Computed values

amorphous InGaZnO₄ (a-InGaZnO₄), Ga atom (neighbours O at 1.75, 1.76 and 1.79 Å; nearest metal Ga at 3.04 Å; 2.08 Å from the defect) at an O vacancy (charge +2; the missing O was bonded to 2 Ga and 1 Zn; nearest metals Zn at 1.9 Å, Ga at 2.1 Å, Ga at 2.7 Å, In at 3.6 Å and Ga at 3.8 Å) by r²SCAN (remark: not checked against measurements; a learned potential made the glass; includes a lasting rearrangement of the glass; without the cell's charged background, about 0.2 eV higher per unit of positive charge; with the core hole its sign may differ) -> initial-state Ga 1s binding-energy shift (relative to its element's mean in the defect-free film) 0.81 eV, initial-state Ga 1s binding-energy shift (relative to the same atom without the defect) 0.71 eV